Calculated properties

AlB7N8 (space group Cm)
functional: HSE06@PBE
calculated VBM–CBM gap: 3.2 eV